First-principles data

At the DFT (r2SCAN) level, Si in fcc Ir (at the Σ7 (321)[-111] STGB) (solute coverage of 1.21 nm⁻²) (remark: this method missed its lab check) shows a segregation energy from its most stable site in bulk Ir (negative if bound) (most stable site) of -0.91 eV.